Calculated properties

a-In-Ga-O (cation ratio In:Ga = 1:2), Ga atom (bonded to 4 O at 1.83 to 1.87 Å), defect-free, melt-quenched sample 5 by r2SCAN with semicore states (remark: such values missed their lab check; a learned potential made the glass) => C_Q(⁷¹Ga) 28.0 MHz